Calculated properties

compound; space group; functional; result
SrFeZnGa2; P4/mmm; r²SCAN; "CIELAB lightness 78; a* coordinate in CIELAB color space 2; b* 2; chroma (C*_ab) 3"
Sr2AgZn5; Cmcm; r²SCAN; "average QTAIM charge of Sr 1.36 e; average QTAIM charge of Ag -0.92 e; average QTAIM charge of Zn -0.36 e"
K2UW2O10; No. 62; r²SCAN; "mean atoms-in-molecules (AIM) basin volume for K 20.0 Å3; mean atoms-in-molecules (AIM) basin volume for U 14.3 Å3; mean atoms-in-molecules (AIM) basin volume for W 9.0 Å3; mean atoms-in-molecules (AIM) basin volume for O 15.6 Å3"
Rb2Sb4O11; C2/m; r²SCAN; m_e* 0.40 m0
TiNb2Pd8; C2/m; r²SCAN; "ε_2 at 0.5 eV excluding the intraband (Drude) term 80; ε_2 at 0.75 eV excluding the intraband (Drude) term 48; ε_2 at 1 eV excluding the intraband (Drude) term 40; ε_2 at 1.25 eV excluding the intraband (Drude) term 36; ε_2 at 1.5 eV excluding the intraband (Drude) term 31; ε_2 at 2 eV excluding the intraband (Drude) term 31"
CoSn-type NiIn; -; r²SCAN; "free-carrier plasma frequency 5.15 eV; root-mean-square Fermi velocity 6.48 ×10⁵ m/s; resistivity–mean free path product (ρλ) 13.3 ×10⁻¹⁶ Ω m²; minimum plasma frequency 2.97 eV; highest plasma frequency ω_p in any direction 7.87 eV; resistivity scaling figure of merit ρλ for the best axis 6.09 ×10⁻¹⁶ Ω m²"
Fe3B2; No. 71; HSE06; calculated band gap E_g 0.00 eV
K6InTe4Cl; No. 186; r2SCAN+rVV10; "elastic stiffness C11 36.8 GPa; elastic stiffness C12 12.7 GPa; elastic stiffness C13 10.2 GPa; elastic stiffness C33 17.9 GPa; elastic stiffness C44 10.1 GPa"